Calculated properties

With HSE06, we obtain for the Si_Hf–La_Hf center in HfO₂ (hafnium(IV) oxide) (Pca2₁, #29) a binding energy E_b (positive if bound) for (La_Hf–Si_Hf)× from La_Hf′ + Si_Hf• of 0.83 eV and a binding energy E_b (positive if bound) for (La_Hf–Si_Hf)′ from La_Hf′ + Si_Hf× of 0.71 eV.